Calculated properties

compound & space group & functional & calculated band gap [eV] \\
\hline
Nb2TaMo4 & R3m & HSEsol & 0.0 \\